First-principles data

When CoIr [P4/mmm] is calculated with r2SCAN, the ΔE_f is 0.07 eV per atom.
We ran r2SCAN on Pd5Pt [P-6m2] and found that its ΔE_f is 0.03 eV per atom.